{"compound": "cancrinite-type SiO2 at 4 bar and 385 K", "method": "PBE-D3(BJ)", "framework energy relative to the quartz phase [kJ/mol per T]": 10.4}